Computed values

At the r2SCAN+rVV10 level, a surface Zr atom (bonded to 6 O, and to N of the adsorbate; 1.2 Å below the adsorbate-free surface's top heavy atom) beside intact adsorbed SiMe3(NHSiMe3) on OH-terminated m-ZrO2(-111) (4.5 bridging OH nm⁻²) (adsorbate coverage of 0.75 per nm²) (remark: a bond of the surface opens) shows a shortest Zr–O bond length of 2.05 Å, a distance from Zr to its farthest bonded O neighbor of 2.24 Å and a bond length between surface Zr and adsorbate N of 2.55 Å.